First-principles data

gas-phase dissociation HfCpCl3 → HfCpCl2 + Cl by B2GP-PLYP-D3(BJ)//ωB97X-D3(BJ) (remark: not checked against measurements) -> bond dissociation energy at 0 K 5.10 eV
amorphous In-Ga-Zn oxide (In:Ga:Zn = 2:1:1), O atom (bonded to 2 In, 1 Ga and 1 Zn at 2.03 to 2.22 Å), defect-free, quenched sample 1 by HSE06 on r2SCAN geometries (remark: such values missed their lab check; a learned potential made the glass) -> quadrupole coupling C_Q of ¹⁷O -3.15 MHz
cubic Mo3Al (Pm-3n, cubic), V_Al–Cl complex by RPBE on rescaled r2SCAN geometries (remark: not checked against measurements) -> log10 of the vacancies per host atom needed to trap half of the Cl (100 °C) -73.0, log10 of the vacancies per host atom needed to trap half of the Cl (400 °C) -41.4, log10 of the vacancies per host atom needed to trap half of the Cl (800 °C) -26.8
amorphous SiO2 with 4.1 OH/nm², reaction Ru(dmbd)(CO)3 → Ru(dmbd)(CO)2* + CO (Ru(dmbd)(CO)3 = tricarbonyl(2,3-dimethylbutadiene)ruthenium) at a full inhibitor layer of bis(dimethylamino)dimethylsilane (bound by SiMe2(NMe2)2 + H* → SiC4H12N* + C2H7N; 2.1 per nm²), 1.45 nm² cell by r2SCAN+rVV10 (remark: one patch of a glass that a learned potential made; the slab has a lower form) -> reacting Ru-O distance at the transition state 2.69 Å, reacting Ru-C distance at the transition state 3.08 Å
elementary step (CH3)3CN* → CH3C(CH2)(CH3)N* + H* on Cl-covered Mo(110) with 7.1 preadsorbed Cl atoms per nm², 1.12 nm² cell by r2SCAN+rVV10//rev-vdW-DF2 (remark: not checked against measurements; the layer rearranges into a higher form than its reference, and a lower one may exist) -> reaction energy (each species adsorbed separately) 0.52 eV
tetragonal moly disilicide (MoSi2) (I4/mmm, tetragonal), Ga_{Mo} by r2SCAN (remark: not checked against measurements; may not be converged with the cell's size) -> formation energy relative to that of Ga's most stable site (extreme Mo-rich limit, where a native defect costs no energy) 7.96 eV, formation energy relative to that of Ga's most stable site (extreme Si-rich limit, where a native defect costs no energy) 0.00 eV, formation energy relative to that of Ga's most stable site (chemical potentials midway between their two extremes) 3.53 eV
β-trisilicon tetranitride, C_{i}, charge +1, spin 1/2, about C1 symmetry, nucleus: Si with 4 N at 1.70 to 1.74 Å, 2.42 Å from the atom with the most spin by r2SCAN on HSE06 geometries -> net spin on the atom (in its Voronoi cell) 0.023 electrons
zinc blende Ge0.5Si0.5 (F-43m, cubic), Be_{Ge}, ordered model, charge -2 by PBEsol (remark: from a small supercell, whose images affect the defect strongly) -> distance from Be to Si (the 4 nearest Si) 2.20 Å, stretching force constant between Be and Si (the 4 nearest Si) 5.9 eV/Å²
cubic ruthenium monoaluminide (RuAl) (Pm-3m, cubic), Cr substituting for Al at the unstable stacking fault for [001] slip on the (110) plane by r2SCAN (remark: not checked against measurements; the reference site may not be converged; the guest's magnetic state differs between sites; this method probably overstates the magnetism; the straight path's top, though a path that relaxes sideways is lower) -> segregation energy (on the site nearest the fault plane, negative if bound) 0.490 eV, segregation energy (on the lowest site near the fault, negative if bound) 0.018 eV
loss of one H atom from adsorbed CH3NH2 to the surface, forming CH3NH* and H*, on Si-terminated TiSi2 (C54) (111) by optB88-vdW//rev-vdW-DF2 (remark: the same calculation in rev-vdW-DF2 missed its lab check) -> activation barrier from the adsorbed reactant 0.84 eV, energy of the transition state relative to the gas-phase reactant -0.03 eV
conversion of hexafluoroacetylacetonate and N2H4 to hexafluoroacetylacetone (enol) and NH2NH on ruthenium (0001) (all species adsorbed), Hhfac: hexafluoroacetylacetone (enol), hfac: hexafluoroacetylacetonate by harmonic transition-state theory on RPBE//rev-vdW-DF2 -> log10 of the backward rate constant in s⁻¹ (300 °C, per site at unit coverages) 8.5
single gas-phase pair of neutral La and Lu atoms, lowest electronic state found, spin-unrestricted by scalar-relativistic PBE0 (remark: unlike r2SCAN's) -> net number of unpaired spins (0.6 Å apart) 2, net number of unpaired spins (0.7 Å apart) 2, net number of unpaired spins (2.4 Å apart) 0.00
gaseous Ir(C5Me5)(CO), name: carbonyl(pentamethylcyclopentadienyl)iridium by B2GP-PLYP-D3(BJ)//ωB97X-D3(BJ) (remark: the singlet is spin-contaminated, so the true gap may differ much; a ground state's spin is unsure) -> electronic energy of the singlet relative to the triplet 0.05 eV
H-passivated Ge(100)-2×1 with each dimer atom bonded to one H, 1.28 nm² cell by r2SCAN+rVV10 -> highest occupied level of the slab (relative to vacuum) -4.93 eV, lowest unoccupied level of the slab (relative to vacuum) -3.54 eV
a-In-Zn-O (cation ratio In:Zn = 1:5), O atom (bonded to 4 Zn; 2.71 Å from the defect) at interstitial H (charge +1; as a hydroxyl; nearest metals Zn at 2.4 Å, Zn at 2.5 Å, Zn at 2.5 Å, Zn at 2.6 Å and Zn at 2.7 Å) by HSE06 on r2SCAN geometries (remark: such values missed their lab check; a learned potential made the glass; includes a lasting rearrangement of the glass) -> quadrupole coupling C_Q of ¹⁷O 2.32 MHz
sublimation Zn2(C6H19N4Si)2(Et)2(s) → Zn2(C6H19N4Si)2(Et)2(g) (C6H19N4Si has SMILES CN(C)[Si]([NH-])(N(C)C)N(C)C), molecular crystal, space group P21/c, 2 formula units per primitive cell by rev-vdW-DF2 (remark: this method missed its lab check on differences between like compounds; this functional's sublimation energies depend on the pseudopotentials) -> static sublimation energy (no vibrations) 162.3 kJ/mol, sublimation enthalpy at 298 K (estimated as the static energy minus 2RT) 157.3 kJ/mol, energy to separate the crystal into unrelaxed molecules 167.4 kJ/mol, energy change of a free molecule on relaxing from its shape in the crystal -5.1 kJ/mol
gas-phase reaction BiH2(CF3) → BiH + CHF3 by CCSD(T)//PBE0-D3(BJ) (remark: not checked against measurements; the products need a change of spin) -> activation enthalpy at 298 K (one step) 163.4 kJ/mol
CH2C* → CHC* + H* on the Al-terminated Al3Ti(110) surface by rev-vdW-DF2 (remark: not checked against measurements) -> reaction energy (each species adsorbed separately) 0.49 eV
Si–O bond cleavage by H3PO4 in the low-k organosilicate cluster model Si(OSiH3)2(CH3)-OSiH3 in aqueous solution, 3 further explicit waters, etchant at 1 mol/L, associative path by ωB97M-V/SMD//B3LYP-D4 (remark: this method missed its lab check) -> Gibbs energy barrier at 25 °C (largest rise from the reactants or any minimum reached first) 88.0 kJ/mol, log10 of the Eyring rate per bond in s⁻¹ (25 °C, 1 mol/L of etchant) -2.6, log10 of the second-order Eyring rate constant per bond in L mol⁻¹ s⁻¹ (25 °C, dilute limit) -2.6
hexagonal YCuSi (P6_3/mmc, hexagonal), r2SCAN structure by LAK -> product ρλ of resistivity and mean free path (constant mean free path, along a) 24.4 ×10⁻¹⁶ Ω m², product ρλ of resistivity and mean free path (constant mean free path, along c) 43.0 ×10⁻¹⁶ Ω m², product ρλ of resistivity and mean free path (constant mean free path, from the conductivity's mean over directions) 28.5 ×10⁻¹⁶ Ω m²
clean (110) facet of W, inhibitor layer of acetic acid (bound by AcOH → C2H3O2* + ½ H2), 1.48 nm² cell, 0.7 molecules per nm² by r2SCAN+rVV10 -> fraction of the surface covered by the molecules' van der Waals spheres 0.10, diameter of the widest opening 10.6 Å, mean height of the molecules' top atoms above the surface 4.7 Å
free-standing (110) slab of tetragonal (P42/nmc) Hf0.5Zr0.5O2 with 6 cation layers, indexed on a 3.6 × 3.6 × 5.2 Å cell, Hf and Zr in alternate planes, with 2 NH3 taken up on each face per 26 Å² cell by r2SCAN on r2SCAN+rVV10 geometries (remark: not checked against measurements; it may have no barrier to the lower form; sensitive to the arrangement of H; only metastable) -> magnitude of the difference between its faces' vacuum levels 0.00 eV
single Ni atom on suspended pristine single-layer 1H-WSe2, 2% biaxial tension applied by rev-vdW-DF2 on r2SCAN+rVV10 geometries (remark: the same calculation in r2SCAN+rVV10 missed its lab check) -> binding energy (at its deepest site, against the free atom, positive if bound) 3.02 eV, energy relative to the free atom (at the transition state for passing through) -1.98 eV
As DB (AsGaIn back-bonded) near Al2O3/In0.5Ga0.5As(001) with As termination, 1.3 Å into the In0.5Ga0.5As from interface 1, the upper As-terminated (001) face of In0.5Ga0.5As against Al2O3, total charge +1, reaction: As-H + H in a bond of the channel → bare As + H2 by HISS + transition-state theory with a kT/h prefactor (remark: one path at one site in one model; the bonds that change differ from those named; the reactants have a lower arrangement; a lower spin state wasn't relaxed; not checked against measurements) -> log10 of the zero-point-corrected forward rate per second (at 125 °C) -12.7, log10 of the zero-point-corrected forward rate per second (at 400 °C) -2.0